gas-phase conversion of NbF₅ to Nb(SiCl₃)F₄ via silylation by SiHCl₃ with release of HF; ωB97X-D3(BJ); r(Nb–Si) for the bond formed in the first product 2.59 Å; Mayer bond order of the first product's new niobium–silicon bond 0.92; partial atomic charge (Hirshfeld) on Nb in product 1 0.95 e; length of the newly formed H–F bond in the second product 0.93 Å; Mayer's bond order for the new hydrogen-fluorine bond in the second-listed product 0.97
the gas-phase silylation Nb(CH3)3Cl2 + SiH4 → Nb(SiH3)(CH3)3Cl + HCl; ωB97X-D3(BJ); r(Nb–Si) for the bond formed in the first product 2.56 Å; Mayer bond order of the first product's new niobium–silicon bond 0.96; partial atomic charge (Hirshfeld) on Nb in product 1 0.69 e; length of the newly formed H–Cl bond in the second product 1.28 Å; Mayer's bond order for the new hydrogen-chlorine bond in the second-listed product 0.99